Calculated properties

* reaction in which HF cleaves the B–O bond of the borosilicate glass model fragment B(OH)₂-OSi(OH)₃ in an aqueous medium, 3 added explicit waters, c(etchant) = 1 mol/L, along the associative path: ωB97M-V/SMD//B3LYP-D4 (remark: this method missed its lab check) gas-phase ΔE_el part of the activation Gibbs energy at 25 °C -14.6 kJ/mol, continuum solvation contribution to ΔG‡ at 25 °C 3.2 kJ/mol, ΔZPVE term in ΔG‡ (25 °C) 6.1 kJ/mol, thermal enthalpy term ΔH‡_therm of the Gibbs energy of activation at 25 °C -3.5 kJ/mol, entropy term (-TΔS) of the free energy barrier at 25 °C 59.4 kJ/mol
* Al–O bond cleavage in the aluminum silicate cluster model [Al(OH)₃–OSi(OH)₃]⁻ by aqueous HF, 3 additional explicit water molecules, 1 M etchant, pathway in which the metal first binds the incoming group: ωB97M-V/SMD//B3LYP-D4 (remark: this method missed its lab check; the metal has fewer neighbors than in many solids, so may react far more easily than its film; the metal may hold too few waters; ωB97M-V's barriers on metals are below measured ones; forms with a further bridge, which can be much lower, were left out) gas-phase ΔE_el part of the activation Gibbs energy at 25 °C 74.3 kJ/mol, continuum solvation contribution to ΔG‡ at 25 °C -5.1 kJ/mol, ΔZPVE term in ΔG‡ (25 °C) -8.8 kJ/mol, thermal enthalpy term ΔH‡_therm of the Gibbs energy of activation at 25 °C -6.2 kJ/mol, entropy term (-TΔS) of the free energy barrier at 25 °C 13.5 kJ/mol
* cleavage of the Si–Si bond in the Si cluster model Si(SiH₃)₂(OH)-SiH₃ by aqueous HF₂⁻, 2 added explicit waters, c(etchant) = 1 mol/L, along the associative path: ωB97M-V/SMD//B3LYP-D4 (remark: this method missed its lab check) gas-phase ΔE_el part of the activation Gibbs energy at 25 °C -56.3 kJ/mol, continuum solvation contribution to ΔG‡ at 25 °C 79.6 kJ/mol, ΔZPVE term in ΔG‡ (25 °C) 3.0 kJ/mol, thermal enthalpy term ΔH‡_therm of the Gibbs energy of activation at 25 °C 2.3 kJ/mol, entropy term (-TΔS) of the free energy barrier at 25 °C 44.7 kJ/mol
* the aqueous cleavage of the Hf-O bond of Hf(OH)3-OSi(OH)3 (a cluster model of a silicate of Hf) by HF2⁻, 3 further explicit waters, etchant at 1 mol/L, a path on which the metal first binds the new group: ωB97M-V/SMD//B3LYP-D4 (remark: this method missed its lab check; rough, as its top isn't a saddle; the metal has fewer neighbors than in many solids, so may react far more easily than its film; the metal may hold too few waters; ωB97M-V's barriers on metals are below measured ones; forms with a further bridge, which can be much lower, were left out) gas-phase ΔE_el part of the activation Gibbs energy at 25 °C 75.1 kJ/mol, continuum solvation contribution to ΔG‡ at 25 °C -4.9 kJ/mol, ΔZPVE term in ΔG‡ (25 °C) -6.6 kJ/mol, thermal enthalpy term ΔH‡_therm of the Gibbs energy of activation at 25 °C 0.3 kJ/mol, entropy term (-TΔS) of the free energy barrier at 25 °C -2.5 kJ/mol
* HF₂⁻ attack on cluster-modeled low-k organosilicate (Si(OSiH₃)₂(OH)-CH₃) in water with Si-C bond rupture, 3 added explicit waters, c(etchant) = 1 mol/L, along the associative path: ωB97M-V/SMD//B3LYP-D4 (remark: this method missed its lab check) gas-phase ΔE_el part of the activation Gibbs energy at 25 °C 47.5 kJ/mol, continuum solvation contribution to ΔG‡ at 25 °C 53.1 kJ/mol, ΔZPVE term in ΔG‡ (25 °C) 3.5 kJ/mol, thermal enthalpy term ΔH‡_therm of the Gibbs energy of activation at 25 °C 0.5 kJ/mol, entropy term (-TΔS) of the free energy barrier at 25 °C 54.2 kJ/mol
* the aqueous oxidation of the Si-H bond of Si(GeH3)(OH)2-H (a cluster model of SiGe) by HO2⁻, 3 further explicit waters, etchant at 1 mol/L, multistep oxidation: ωB97M-V/SMD//B3LYP-D4 (remark: this method missed its lab check) gas-phase ΔE_el part of the activation Gibbs energy at 25 °C 74.9 kJ/mol, continuum solvation contribution to ΔG‡ at 25 °C -7.2 kJ/mol, ΔZPVE term in ΔG‡ (25 °C) -7.5 kJ/mol, thermal enthalpy term ΔH‡_therm of the Gibbs energy of activation at 25 °C -0.9 kJ/mol, entropy term (-TΔS) of the free energy barrier at 25 °C 2.3 kJ/mol
* oxidation of the Ge-Si bond in the SiGe cluster model Ge(SiH₃)F₂-SiH₃ by aqueous peracetic acid, multistep oxidation in 1 M etchant with 3 extra explicit solvent waters: ωB97M-V/SMD//B3LYP-D4 (remark: this method missed its lab check; ωB97M-V's barriers for Ge and SiGe are far above those from measured etch rates) gas-phase ΔE_el part of the activation Gibbs energy at 25 °C -11.0 kJ/mol, continuum solvation contribution to ΔG‡ at 25 °C 16.0 kJ/mol, ΔZPVE term in ΔG‡ (25 °C) 4.0 kJ/mol, thermal enthalpy term ΔH‡_therm of the Gibbs energy of activation at 25 °C -1.7 kJ/mol, entropy term (-TΔS) of the free energy barrier at 25 °C 56.0 kJ/mol
* GeH(GeH₃)(OH)-GeH₃ + HO₂⁻ reaction (aqueous Ge-Ge oxidation, cluster model of Ge), one-step oxidation, [etchant] = 1 M, 3 extra explicit H2O: ωB97M-V/SMD//B3LYP-D4 (remark: this method missed its lab check; ωB97M-V's barriers for Ge and SiGe are far above those from measured etch rates) gas-phase ΔE_el part of the activation Gibbs energy at 25 °C -80.0 kJ/mol, continuum solvation contribution to ΔG‡ at 25 °C 102.2 kJ/mol, ΔZPVE term in ΔG‡ (25 °C) 5.4 kJ/mol, thermal enthalpy term ΔH‡_therm of the Gibbs energy of activation at 25 °C 0.1 kJ/mol, entropy term (-TΔS) of the free energy barrier at 25 °C 54.8 kJ/mol